Computed values

We ran PBE+U on Cu3F10MnRb2 (P-1) and found that its formation energy from the elements is -2.38 eV/atom.
When Au2Ga2SeTe3 (Fmm2) is calculated with PET-MAD-S 1.6 (machine-learned potential) (remark: doubtful: it relaxed to a cell whose proportions differ from the given one's by over 8%), the formation energy from the elements is -0.01 eV/atom.
When Mo2S7SeV2 (P3m1) is calculated with PBE+D3(BJ), the formation energy from the elements is -0.97 eV/atom.
When SSeSn2 (P4/mmm) is calculated with PET-OMat-S (machine-learned potential), the formation energy from the elements is -0.42 eV/atom.